Simulation summary

formula  space group  functional  result
monoclinic Li3Co2RuO6  C2/m, no. 12  r²SCAN  cell volume per atom 8 A^3/atom
orthorhombic LaGeBi  Cmcm, no. 63  r²SCAN  calculated band gap 0.0 eV